LiGaO$_{2}$ (lithium gallium oxide) in I$\bar{4}$2d (ion: Li, by: vacancy) was studied in the learned potential PET-MAD (on structures that it relaxed and DFT didn't), where its E$_{m}$ for Li vacancy migration (ML potential) equals 0.77 eV and its ML-potential V_Li diffusion barrier E$_{mig}$ for transport in all three directions equals 0.77 eV.
Within the learned potential PET-MAD (on structures that it relaxed and DFT didn't), Li$_{2}$Si$_{2}$O$_{5}$ (LS2) in P1 (ion: Li, by: vacancy) is found to have an E$_{m}$ for Li vacancy migration (ML potential) of 0.44 eV.